Computed values

Compound; System; Theory; Remark; O–Si bond length [angstrom]; r(O_surf–Mg_ads) [angstrom]
(101) surface of α-cristobalite SiO2 with a single-silanol density of 4.9 nm⁻²; "surface O atom (bonded to Si, and to Mg of the adsorbate; 0.4 Å below the adsorbate-free surface's top heavy atom) beside the adsorbed product of the step Mg-O-H* + HfCl4 → Mg-O-HfCl3* + HCl (earlier: MgCp2 binds at O-H and loses Cp as CpH, then H2O replaces the grafted group's Cp with OH, releasing CpH), adsorbed at an areal density of 0.61/nm²"; r2SCAN+rVV10; the product may have lower forms; 1.57; 1.87